First-principles data

HSE06 gives an O vacancy near the interface of amorphous HfO2 on amorphous InGaZn4O7 (5.4 Å into the amorphous HfO2 from interface 1, at a site bonded to 3 Hf) (remark: one site in one model) a M_tot (spin) for charge state +1 of 1 Bohr magnetons, a closest Hf–Hf distance across the vacancy at charge +1 of 3.43 Å and a largest Hirshfeld-projected spin on any one atom, an Hf atom, charge state +1 of 0.26 Bohr magnetons.